Calculated properties

When B1 indium nitride is calculated with LDA, the longitudinal speed of sound in a polycrystal is 6.218 km/s, the transverse speed of sound in a polycrystal is 3.576 km/s and the elastic Debye temperature is 509.4 K. In experiments on InN (wurtzite, P63mc), the Debye temperature is 660 K (calorimetric, calorimetry). When B$_{2}$SiV$_{5}$ (space group No. 140) (-1% [001] uniaxial strain) is calculated with PBEsol, the computed band gap is 0.00 eV.